BaZn$_2$O$_3$ (Cmc2$_1$, No. 36) by a learned potential, which relaxed it where DFT didn't -> average atomic volume at the MLIP-relaxed geometry 14.83 A^3/atom, formation energy (MLIP relaxation, no DFT) -2.176 eV/atom, ML-potential energy above competing phases at the potential's own optimised structure 13 meV atom⁻¹
ScGeAsO$_6$ (P312, No. 149) by a learned potential, which relaxed it where DFT didn't -> average atomic volume at the MLIP-relaxed geometry 10.08 A^3/atom, formation energy (MLIP relaxation, no DFT) -2.397 eV/atom, ML-potential energy above competing phases at the potential's own optimised structure 20 meV atom⁻¹
Ti5Nb2C2N6 (I4/mmm) by a learned potential, which relaxed it where DFT didn't -> average atomic volume at the MLIP-relaxed geometry 10.33 A^3/atom, formation energy (MLIP relaxation, no DFT) -1.314 eV/atom, ML-potential energy above competing phases at the potential's own optimised structure 145 meV atom⁻¹
HfVP (I4/mmm, No. 139) by the learned potential PET-OMATPES, at its own relaxed structure and not DFT's -> average atomic volume at the MLIP-relaxed geometry 14.91 A^3/atom, formation energy (MLIP relaxation, no DFT) -1.137 eV/atom, ML-potential energy above competing phases at the potential's own optimised structure 14 meV atom⁻¹
CaZr$_4$Pt$_3$ (Cmcm, No. 63) by a learned potential, which relaxed it where DFT didn't -> average atomic volume at the MLIP-relaxed geometry 20.17 A^3/atom, formation energy (MLIP relaxation, no DFT) -0.751 eV/atom, ML-potential energy above competing phases at the potential's own optimised structure 98 meV atom⁻¹
Cs2ZnO2 (I4/mmm) by a learned potential, which relaxed it where DFT didn't -> average atomic volume at the MLIP-relaxed geometry 26.16 A^3/atom, formation energy (MLIP relaxation, no DFT) -1.459 eV/atom, ML-potential energy above competing phases at the potential's own optimised structure 62 meV atom⁻¹